Calculated properties

Task: estimate the optB88-vdW//rev-vdW-DF2 result for atomic H adsorbed on Al/Ir-terminated IrAl(110) precovered with 3.9 Al per nm² (1.02 nm² cell) (remark: the same calculation in rev-vdW-DF2 missed its lab check on clean surfaces).
Answer: reaction energy of formation from gaseous H2 -0.64 eV and adsorption energy difference from the bare surface (positive if weaker) -0.06 eV

Task: estimate the RPBE//rev-vdW-DF2 result for the decomposition of adsorbed Mo(NH3)F5 to adsorbed MoF5 and NH3 over the Mo/N-terminated (001) surface of β-Mo2N (remark: the top lies below the separated reactants or products).
Answer: activation energy from the adsorbed reactant -0.30 eV

Task: estimate the r2SCAN-D4//ωB97X-D3(BJ) result for the gas-phase dissociative electron attachment e⁻ + Ir(CO)(CNMe) → Ir(CO) + CNMe⁻ (as loosely held pieces) (CNMe: methyl isocyanide) (remark: not checked against measurements).
Answer: thermodynamic threshold energy at 0 K 2.61 eV

Task: estimate the r2SCAN-D4/SMD//B3LYP-D4 result for the aqueous cleavage of the Si-H bond of SiH-H on an edge of a ten-atom cage cut from silicon and capped with H, as on a (100) face (a cluster model of silicon) by HF (explicit solvation by 3 further H2O, 1 mol dm⁻³ etchant, by an associative mechanism) (remark: this method missed its lab check; the change with temperature is unreliable).
Answer: decadic logarithm of the Eyring–Polanyi rate per bond in s⁻¹ at 80 °C with etchant at 1 mol dm⁻³ 0.3

Q: What does r2SCAN+rVV10 on rev-vdW-DF2 geometries give for an ordered monolayer of the amine C4H11N (R-NH2 → RNH2*, R = butyl) on adsorbate-free monoclinic ZrO2(-111) surface (Γ = 2.25 molecules nm⁻², 1/cell) (remark: not checked against measurements)?
A: The SAM formation energy per molecule vs the unfunctionalized surface and gas-phase precursor (negative if exothermic) is -1.72 eV.

Task: estimate the rev-vdW-DF2//r2SCAN+rVV10 result for the reaction SiHCl3(g) → SiHCl2* + Cl* (dissociative adsorption) at neighbouring atoms of two dimers in one row (bare Si and bare Si) on 2×1-reconstructed Si(001), otherwise H-terminated (surface cell area 2.36 nm²) (remark: r2SCAN+rVV10 missed its lab check on barriers).
Answer: E_a (relative to the adsorbed state) 0.16 eV, transition-state energy relative to the separated reactants -0.26 eV, E_a,rev 2.33 eV and effective energy barrier (largest climb from any state to any later state on the path) 0.16 eV

Q: What does rev-vdW-DF2 give for the reaction Ru(acac)2(CO)* → Ru(acac)2* + CO* on Ru(10-11) (acac: acetylacetonate) (remark: this method missed its lab check; an earlier saddle may be higher; no saddle was found on the path)?
A: The proposed-path barrier height above the adsorbed initial state is 0.22 eV.

Task: estimate the PBE0-D3(BJ) result for the gas-phase reaction SiCl3OH → SiCl2OH + Cl (remark: not checked against measurements).
Answer: ΔH_rxn at 298 K 456.0 kJ/mol and ΔS_reaction (T = 298 K, P = 1 bar) 147 J/(mol K)

Q: What does rev-vdW-DF2 give for the reaction CH3* + O* → CH2* + OH* on W(110)?
A: The d_TS(C-H), breaking bond is 1.59 angstrom, the forming H-O bond distance at the TS is 1.21 angstrom, the imaginary frequency of the transition state (magnitude, rigid slab) is 1362 cm⁻¹, the net charge on the adsorbate at the saddle point (Bader partitioning) is -1.52 e and the zero-point energy contribution to the forward activation barrier is -0.13 eV.

Q: What does r2SCAN molecular dynamics give for a lattice Si atom given an initial recoil energy in Si3N4 (β-Si3N4 structure, PKA coordinated by 4 N, 182-atom supercell, 0 K, recoil direction [0.23 0.03 -0.26 1], 60° from the direction to a bonded neighbor, impact parameter 1.2 Å with the N atom 3.4 Å ahead, single trajectory at a PKA energy of 35.7 eV)?
A: The recoil atom displacement after 38.14 fs is 3.40 angstrom, the recoil atom displacement after 55.08 fs is 3.75 angstrom, the recoil atom displacement after 83.48 fs is 3.95 angstrom, the recoil atom displacement after 124.28 fs is 3.85 angstrom, the recoil atom displacement after 186.68 fs is 3.43 angstrom and the recoil atom displacement after 275.79 fs is 3.68 angstrom.

Q: What does ωB97M-V//r2SCAN+rVV10 give for H2O adsorbate on a clean MgO(100) substrate (adsorbed as the whole molecule, 0.71 per square nanometre)?
A: The adsorption energy (negative if bound) is -0.58 eV.

Q: What does r2SCAN molecular dynamics give for one impact of a neutral 14.3 eV Xe atom on pristine Pt(111) (angle to normal: 45°, impact parameters: 1.61 Å and 1.20 Å (two top-layer Pt atoms), slab temperature: 0 K) (remark: one trajectory, not a mean)?
A: The total kinetic energy of the atoms remaining at the end of the 339 fs trajectory is 2.58 eV, the end-of-run PE gain (after 339 fs) is 1.68 eV and the energy dissipated by the damping representing the surrounding solid by the end of the 339 fs run is 2.00 eV.

Q: What does transition-state theory on r2SCAN+rVV10 give for the reaction [C2H3N3]* + Mo(CO)6 → [C2H3N3]Mo(CO)5* + CO at a full inhibitor layer of 1,2,4-triazole (bound by triazole → C2H3N3*; 2.6 per nm²) on pristine Mo(110) (1.54 nm² surface unit cell, gas-phase pressure of 10 Pa) (remark: not checked against measurements; from a constrained structure, not a true saddle; with estimated vibrations)?
A: The log10 of the first-order pre-exponential factor for reaction of the adsorbed species in s⁻¹ at 250 °C is 10.4 and the log10 of the first-order rate constant for reaction of the adsorbed species, in s⁻¹, at 250 °C is 2.5.

Task: estimate the B2GP-PLYP-D3(BJ)//ωB97X-D3(BJ) result for the gas-phase DEA pathway of AsO(OH) with AsO⁻ as the ionic fragment and OH as the neutral fragment (remark: not checked against measurements).
Answer: thermodynamic threshold energy at 0 K 2.65 eV

Task: estimate the RPBE + transition-state theory with r2SCAN vibrations result for the Cu adatom on the Al/Cu-terminated (001) surface of C2/m CuAl (ideal truncation of the bulk, most favorable termination, lattice angle β = 125°) (remark: the same calculation in r2SCAN missed its lab check on pure metals' adatoms).
Answer: lg D_defect (D in cm²/s, 300 °C, ⊥ [0-10]) -9.4, log10 of the surface diffusion coefficient for mass transport times layer thickness, δD_s in cm³/s, at 100 °C across [0-10] for the stoichiometric crystal -31.5, log10 of the surface diffusion coefficient for mass transport times layer thickness, δD_s in cm³/s, at 300 °C across [0-10] for the stoichiometric crystal -23.7 and log10 of the surface diffusion coefficient for mass transport times layer thickness, δD_s in cm³/s, at 400 °C across [0-10] for the stoichiometric crystal -21.5

Task: estimate the r2SCAN result for Ga0.75Sc0.25N, layered hexagonal, buckling suppressed by constraint, B dopant on 16.7% of cation sites (no applied stress, one SQS realization with cell contents Ga28Sc12B8N48) (remark: not checked against measurements).
Answer: a-axis lattice constant 3.268 angstrom and c-axis length 4.919 angstrom

Q: What does HSE06-D3(BJ)//r2SCAN+rVV10 give for a neutral N atom on Si's site in H-covered Si(110) (1.25 nm² cell) (remark: r2SCAN+rVV10 missed its lab check; includes a rearrangement of the surface; its electronic state is in doubt)?
A: The segregation energy from the sixth atomic layer to the top atomic layer, negative if favourable is -1.27 eV.

Task: estimate the r2SCAN+rVV10 result for adsorbed NH3 on a hydroxylated wurtzite ZnO(10-10) slab with 3.0 terminal OH, 3.0 bridging OH and 3.0 H2O per square nanometre (adsorbed as the whole molecule, 0.75 per square nanometre) (remark: not checked against measurements).
Answer: adsorption energy (negative if bound) -0.57 eV

Task: estimate the dielectric-dependent range-separated hybrid r2SCAN result for P_ad on free-standing ML 2H-MoS2 (remark: the same atoms are lower as another defect; such values missed their lab check).
Answer: (1+/0) defect level above the top of the valence band 0.85 eV, (1+/0) defect level below the bottom of the conduction band 1.90 eV, absolute (+1/0) transition level (vacuum level = 0) -5.81 eV, (0/1-) defect level above the top of the valence band 2.22 eV, (0/1-) defect level below the bottom of the conduction band 0.54 eV and absolute (0/-1) transition level (vacuum level = 0) -4.44 eV

Q: What does ωB97M-V/SMD//B3LYP-D4 give for the aqueous cleavage of the Ge-O bond of GeH2(GeH3)-OH (a cluster model of germanium) by H2O2 (keeping its O-O bond) (3 further explicit waters, etchant at 1 mol/L, associative path) (remark: this method missed its lab check)?
A: The free energy of the pre-reaction complex with respect to the isolated reactants at 25 °C is 20.0 kJ/mol, the ΔG(separated reactants → intermediate adduct) at 25 °C is 98.6 kJ/mol and the relative free energy of the product complex (PC) at 25 °C, with the sum of the isolated reactants set to zero is 20.2 kJ/mol.

Q: What does r2SCAN ΔSCF on HSE06 geometries give for an O atom (bonded to 2 Si at 1.61 to 1.67 Å with an angle of 118°; 1.7 Å from the defect's centre; 3.0 Å into the amorphous SiO2 from the interface at the Si face (0001) of 4H-SiC) at a Si dangling bond (backed by three O) (charge 0; spin moment 1 μB; 4.6 Å into the amorphous SiO2 from the interface at the Si face (0001) of 4H-SiC) in a stack of SiO2/4H-SiC (polar faces) (remark: atoms' shifts narrowly missed their lab check; one small model of the interface; the mean of any spin-split line)?
A: The O 1s binding energy shift relative to the average inside the defect-free amorphous SiO2 is -0.31 eV.

Task: estimate the r2SCAN+rVV10 result for calcium-doped Hf0.5Zr0.5O2 in the polar Pca2_1 phase, Ca on 3.12% of cation sites with compensating V_O on 1.56% of O sites ((001) epitaxial film, -3% biaxial strain, alloy modeled by one Zr16Hf15CaO63 SQS).
Answer: average Born effective charge of Ca 2.57 e, average Born effective charge of Hf 5.22 e, average Born effective charge of Zr 5.31 e and average Born effective charge of O -2.63 e

Q: What does r2SCAN give for a Ga atom (neighbours O at 1.80, 1.89 and 1.90 Å; H at 1.58 Å; nearest metal In at 3.05 Å; 1.58 Å from the defect) at an O vacancy holding one H (charge +1; as H on metal; the missing O was bonded to 1 In, 2 Ga and 1 Zn; nearest metals Ga at 1.7 Å, In at 2.5 Å, Ga at 2.6 Å, Zn at 2.7 Å and Ga at 3.4 Å) in amorphous InGaZnO4 of low density (5.53 g/cm³) (remark: such values missed their lab check; a learned potential made the glass)?
A: The ⁷¹Ga quadrupolar coupling constant C_Q is -25.6 MHz and the η (EFG) is 0.30.

Q: What does PBEsol on HSE06 geometries give for substitutional chromium on the gallium site in hexagonal GaN (charge +1, spin 1, about C3v symmetry, nucleus: Ga with 4 N at 1.93 to 1.99 Å, 3.2 Å from the atom with the most spin, mean of 6 alike) (remark: the isotropic part lacks core polarization)?
A: The A_iso(⁶⁹Ga) is 33.7 MHz and the ⁶⁹Ga anisotropic hyperfine parameter b (A∥ = a + 2b) is 1.93 MHz.

Task: estimate the a mean-field microkinetic model on r2SCAN+rVV10//rev-vdW-DF2 (worse than guessing on published processes) result for thermal CoSi2 ALD on Si-terminated CoSi2(111) with the β-diketonate precursor Co(acac)3 followed in turn by the co-reactants SiH4 and H2 (doses: 10 Pa for 2 s then 100 Pa for 10 s then 100 Pa for 10 s, with 5 s purges, acac: acetylacetonate) (remark: this model missed its lab check; growth from the precursor alone may be false; the model has no sink for the precursor's carbon, so any that stays limits growth; no growth of CoSi2, with solid SiO2 favoured; that may be false, as this functional puts deposition too far uphill).
Answer: net Co growth per cycle at 100 °C 0.00 atoms/nm², net Si growth per cycle at 100 °C 0.00 atoms/nm², net Co growth per cycle at 300 °C 0.096 atoms/nm² and net Si growth per cycle at 300 °C 0.19 atoms/nm²

Q: What does harmonic transition-state theory on RPBE//rev-vdW-DF2 give for the reaction C6H6* → cyclo[CCHCHCHCHCH]* + H* on Al-terminated γ-TiAl(110)?
A: The log10 of the site-normalized backward rate constant in s⁻¹ at unit coverages, 300 °C is 4.5 and the reactive sticking coefficient at 300 °C (log10) is -15.5.

Q: What does r2SCAN give for BaTiO3 (P4mm) (tetragonal perovskite structure, in tension along [001], other stresses relaxed) (remark: in r2SCAN the structure is unstable, or nearly so, even before it's strained; the structure may change to another form before the highest stress)?
A: The bond distance r_Ba–O (bond with the largest elongation, ε_tensile = 12.5%) is 2.791 angstrom, the bond distance r_Ba–O (bond with the largest elongation, ε_tensile = 15%) is 2.795 angstrom, the bond distance r_Ba–O (bond with the largest elongation, ε_tensile = 17.5%) is 2.802 angstrom, the bond distance r_Ba–O (bond with the largest elongation, ε_tensile = 20%) is 2.811 angstrom, the bond distance r_Ba–O (bond with the largest elongation, ε_tensile = 22.5%) is 2.821 angstrom and the bond distance r_Ba–O (bond with the largest elongation, ε_tensile = 25%) is 2.834 angstrom.

Task: estimate the r2SCAN+rVV10 result for zirconium-doped HfO2 in the polar Pca2_1 phase, Zr on 25% of cation sites (no applied stress, one SQS realization with cell contents Hf24Zr8O64).
Answer: computed bandgap energy (counting any defect levels) 4.7 eV

Task: estimate the RPBE//rev-vdW-DF2 result for the decomposition of the WI adsorbate to W and I adatoms on silicon-terminated tetragonal WSi2(112).
Answer: activation energy from the adsorbed reactant 1.70 eV

Q: What does RPBE on rescaled r2SCAN geometries give for a free-standing (100) nanofilm (thickness 1.16 nm) of Nb (Im-3m) (7 monolayers, 300 K, transport along [001]) (remark: not checked against measurements)?
A: The ballistic conductance per unit width is 17.3 G₀/nm, the G_ballistic/A is 1.14 ×10¹⁵ S/m², the Sharvin conductance per unit area relative to the bulk value is 0.604 and the σ/σ_bulk in the constant relaxation time approximation with τ = τ_bulk is 0.472.

Task: estimate the PBEsol on r2SCAN geometries result for an extra calcium atom in H-free silicon oxycarbide glass containing 9% C (net charge 0, mean of per-cell minimum-energy sites) (remark: not checked against measurements; the glass is a bond-switching model; charge or spin leaves the guest in some cells).
Answer: incorporation energy with respect to bulk Ca -1.53 eV and solution energy (atomic Ca reference) -3.64 eV

Task: estimate the r2SCAN+rVV10 result for a Cl atom (in Al2Cl5; bonded to Al; one of 2 alike) of reacted Al2Cl6 (split into Al2Cl5 (on Cu) and Cl (on Cu)) on bare Cu(111) surface (coverage 1.14 × 10¹⁴ cm⁻²) (remark: other products may be lower).
Answer: d(Cl–Al) 2.17 angstrom and height h above the top non-H atom of the adsorbate-free slab 2.7 angstrom